Calculated properties

## B6O in R-3m, -1.5% uniaxial strain along [0001]
r2SCAN results
energy relative to the unstrained structure: 2.591 meV per atom
applied uniaxial stress (σ > 0 for tension): -7.336 GPa